Computed values

RPBE predicts that the coincidence interface of CoAl(110) with Si-terminated 3C-SiC(111) (commensurate 8:11 interface supercell, rotated 12.4°, SiC strained 3.1%/-3.3%) (remark: not checked against measurements; an idealized interface; the interface was relaxed in a higher electronic state; its electronic or magnetic state is unsure) has a work of separation on the CoAl side of the interface, with the CoAl interfacial layer left behind of 3.45 J m⁻².